DFT results

Crystal; Space group; System; Method; Remark; Result
TaW; Fd-3m, #227; (311) surface, 5.8 Å thin film; HISS; doubtful: it includes the strain energy of another functional's geometry; surface formation energy 4.0 J/m2
Zr5S2; P-1; neutral Zr-on-S antisite, 28-atom cell, S-rich; PET-MAD-S 1.6 (machine-learned potential); -; ΔE_f 7.0 eV
SrGaAlSe4; P4/nbm; -; r²SCAN+D3(BJ)-ATM; -; m_e* 0.33 m_0
ZrRh2Cu; P4/mmm; Zn substituting for Cu, 1 in 8; optPBE-vdW; doubtful: it includes the strain energy of another functional's geometry; substitutional energy -0.8 eV